Computed values

formula; case; method; remark; result
amorphous mixed oxide of indium, gallium and zinc in the atomic proportions 3:1:2; O atom (bonded to 2 In and 1 Zn at 1.95 to 2.08 Å), sample 7, generated by quenching, no defect introduced; r²SCAN; "such values missed their lab check; a learned potential made the glass"; "electric quadrupole coupling constant C_Q of the O-17 nucleus 3.31 MHz; asymmetry parameter of the nuclear quadrupole interaction 0.04"
amorphous mixed oxide of indium, gallium and zinc in the atomic proportions 10:1:1; "O atom (bonded to 4 In; 3.28 Å from the defect) at an O vacancy holding one H (charge -1; as H on metal; the missing O was bonded to 3 In; nearest metals In at 2.1 Å, In at 2.2 Å, In at 2.4 Å, Ga at 2.9 Å and In at 3.5 Å)"; r²SCAN; "such values missed their lab check; a learned potential made the glass; it may ionize in a larger cell; metals trap two of the electrons, and in HSE06 such forms are almost never as stable as charge +1; includes a lasting rearrangement of the glass"; "electric quadrupole coupling constant C_Q of the O-17 nucleus 3.06 MHz; asymmetry parameter of the nuclear quadrupole interaction 0.46"
amorphous mixed oxide of indium, gallium and zinc in the atomic proportions 5:1:3; "O atom (bonded to 3 In; 2.99 Å from the defect) at an O vacancy holding one H (charge -1; as H on metal; the missing O was bonded to 1 Ga and 2 Zn; nearest metals Zn at 2.0 Å, Zn at 2.0 Å, Ga at 2.1 Å, In at 2.6 Å and Ga at 3.3 Å)"; HSE06 on r2SCAN geometries; "such values missed their lab check; a learned potential made the glass; metals trap two of the electrons, and in HSE06 such forms are almost never as stable as charge +1"; electric quadrupole coupling constant C_Q of the O-17 nucleus 5.81 MHz
amorphous InGaZnO4 of low density (5.24 g/cm³); "O atom (bonded to 2 In and 2 Zn; 3.75 Å from the defect) at an O vacancy (charge 0; the missing O was bonded to 1 In, 1 Ga and 2 Zn; nearest metals Ga at 1.5 Å, In at 1.9 Å, Zn at 2.4 Å, Zn at 2.5 Å and Zn at 3.6 Å)"; LAK on r2SCAN geometries; "such values missed their lab check; a learned potential made the glass"; electric quadrupole coupling constant C_Q of the O-17 nucleus -1.57 MHz
amorphous mixed oxide of indium, gallium and zinc in the atomic proportions 5:1:6; "O atom (bonded to 1 In, 1 Ga and 1 Zn; 3.14 Å from the defect) at an O vacancy (charge 0; the missing O was bonded to 2 In and 1 Ga; nearest metals Ga at 1.5 Å, In at 1.8 Å, Zn at 3.2 Å, In at 3.3 Å and Zn at 3.4 Å)"; LAK on r2SCAN geometries; "such values missed their lab check; a learned potential made the glass; includes a lasting rearrangement of the glass"; electric quadrupole coupling constant C_Q of the O-17 nucleus 2.77 MHz
amorphous In-Ga-Zn oxide (In:Ga:Zn = 2:1:1); "O atom (bonded to 3 In; 3.95 Å from the defect) at an O vacancy holding one H (charge +1; as H on metal; the missing O was bonded to 4 In; nearest metals In at 2.0 Å, In at 2.3 Å, In at 2.5 Å, In at 2.7 Å and In at 3.6 Å)"; LAK on r2SCAN geometries; "such values missed their lab check; a learned potential made the glass"; electric quadrupole coupling constant C_Q of the O-17 nucleus -4.74 MHz
amorphous In-Ga-Zn oxide (In:Ga:Zn = 2:1:2); "O atom (bonded to 1 In and 2 Ga; 2.43 Å from the defect) at interstitial H (charge -1; as H on metal; nearest metals In at 1.8 Å, In at 2.0 Å, In at 3.0 Å, Ga at 3.0 Å and Zn at 3.2 Å)"; r²SCAN; "such values missed their lab check; a learned potential made the glass; usually not the lowest form at this charge"; "electric quadrupole coupling constant C_Q of the O-17 nucleus -3.30 MHz; asymmetry parameter of the nuclear quadrupole interaction 0.68"
amorphous In-Ga-Zn oxide (In:Ga:Zn = 1:2:1); "O atom (bonded to 1 In and 2 Ga; 2.77 Å from the defect) at an O vacancy holding one H (charge -1; as H on metal; the missing O was bonded to 1 In and 2 Ga; nearest metals Ga at 1.9 Å, In at 2.5 Å, Ga at 2.7 Å, In at 3.0 Å and In at 3.6 Å)"; LAK on r2SCAN geometries; "such values missed their lab check; a learned potential made the glass; metals trap two of the electrons, and in HSE06 such forms are almost never as stable as charge +1; includes a lasting rearrangement of the glass"; electric quadrupole coupling constant C_Q of the O-17 nucleus 4.40 MHz
amorphous mixed oxide of indium, gallium and zinc in the atomic proportions 2:3:1; "O atom (bonded to 4 In; 2.93 Å from the defect) at an O vacancy (charge +2; the missing O was bonded to 2 In, 1 Ga and 1 Zn; nearest metals Ga at 1.7 Å, Zn at 2.1 Å, In at 2.4 Å, In at 2.5 Å and In at 3.5 Å)"; LAK on r2SCAN geometries; "such values missed their lab check; a learned potential made the glass; includes a lasting rearrangement of the glass"; electric quadrupole coupling constant C_Q of the O-17 nucleus 2.40 MHz
a-InGaO (In:Ga = 3:1); O atom (bonded to 1 In and 2 Ga at 1.85 to 2.20 Å), sample 3, generated by quenching, no defect introduced; HSE06 on r2SCAN geometries; "such values missed their lab check; a learned potential made the glass"; electric quadrupole coupling constant C_Q of the O-17 nucleus 4.57 MHz
amorphous mixed oxide of indium, gallium and zinc in the atomic proportions 3:1:1; "O atom (bonded to 2 In and 2 Zn; to 3 In and 1 Zn without the defect; 3.66 Å from the defect) at an O vacancy (charge 0; the missing O was bonded to 4 In; nearest metals In at 1.9 Å, In at 2.0 Å, In at 2.6 Å, In at 2.6 Å and In at 3.6 Å)"; r²SCAN; "such values missed their lab check; a learned potential made the glass"; "electric quadrupole coupling constant C_Q of the O-17 nucleus -2.37 MHz; asymmetry parameter of the nuclear quadrupole interaction 0.24"
a-GaZnO (Ga:Zn = 1:5); "O atom (bonded to 2 Ga and 1 Zn; 2.76 Å from the defect) at an O vacancy (charge 0; the missing O was bonded to 2 Ga and 1 Zn; nearest metals Ga at 1.4 Å, Ga at 1.6 Å, Zn at 1.7 Å, Zn at 3.3 Å and Zn at 3.4 Å)"; r²SCAN; "such values missed their lab check; a learned potential made the glass"; "electric quadrupole coupling constant C_Q of the O-17 nucleus 5.14 MHz; asymmetry parameter of the nuclear quadrupole interaction 0.48"
a-InZnO (In:Zn = 2:1); "O atom (bonded to 2 In and 1 Zn; 3.84 Å from the defect) at an O vacancy (charge 0; the missing O was bonded to 3 In; nearest metals In at 1.4 Å, In at 2.1 Å, In at 2.4 Å, In at 3.3 Å and In at 3.3 Å)"; r²SCAN; "such values missed their lab check; a learned potential made the glass"; "electric quadrupole coupling constant C_Q of the O-17 nucleus 4.72 MHz; asymmetry parameter of the nuclear quadrupole interaction 0.34"
amorphous mixed oxide of indium, gallium and zinc in the atomic proportions 1:1:2; "O atom (bonded to 1 In, 1 Ga and 2 Zn; to 1 In, 1 Ga and 1 Zn without the defect; 3.98 Å from the defect) at interstitial H (charge -1; as a hydroxyl; nearest metals Zn at 2.3 Å, Zn at 2.4 Å, In at 2.5 Å, Zn at 2.8 Å and Zn at 3.1 Å)"; LAK on r2SCAN geometries; "such values missed their lab check; a learned potential made the glass; metals trap two of the electrons, and in HSE06 such forms are almost never as stable as charge +1"; electric quadrupole coupling constant C_Q of the O-17 nucleus 2.15 MHz
amorphous In-Ga-Zn oxide (In:Ga:Zn = 4:2:3); O atom (bonded to 2 In and 1 Ga at 1.83 to 2.17 Å), defect-free, quenched sample 1; r2SCAN with semicore states; "such values missed their lab check; a learned potential made the glass"; electric quadrupole coupling constant C_Q of the O-17 nucleus 4.57 MHz
amorphous In-Ga-Zn oxide (In:Ga:Zn = 2:2:1); O atom (bonded to 2 Ga and 1 Zn at 1.86 to 2.01 Å) (the lower in coupling of 2 such), defect-free, quenched sample 1; HSE06 on r2SCAN geometries; "such values missed their lab check; a learned potential made the glass"; electric quadrupole coupling constant C_Q of the O-17 nucleus 5.52 MHz
amorphous In-Ga-Zn oxide (In:Ga:Zn = 2:1:3); "O atom (bonded to 2 In, 1 Ga and 1 Zn; 2.97 Å from the defect) at interstitial H (charge +1; as a hydroxyl; nearest metals Zn at 2.5 Å, In at 2.7 Å, In at 2.7 Å, In at 2.7 Å and Zn at 2.9 Å)"; HSE06 on r2SCAN geometries; "such values missed their lab check; a learned potential made the glass; includes a lasting rearrangement of the glass"; electric quadrupole coupling constant C_Q of the O-17 nucleus 2.50 MHz
a-InZnO (In:Zn = 1:1); "O atom (neighbours Zn at 1.93 Å (which has 4 O), Zn at 1.98 Å (3 O), In at 2.18 Å (5 O), In at 2.44 Å (5 O); 2.83 Å from the defect) at an O vacancy holding two H (charge 0; as two H on metals; the missing O was bonded to 2 In and 1 Zn; nearest metals Zn at 1.9 Å, In at 2.0 Å, In at 2.1 Å, In at 3.1 Å and In at 3.4 Å)"; HSE06 on r2SCAN geometries; "such values missed their lab check; a learned potential made the glass; includes a lasting rearrangement of the glass"; "electric quadrupole coupling constant C_Q of the O-17 nucleus 2.13 MHz; asymmetry parameter of the nuclear quadrupole interaction 0.79"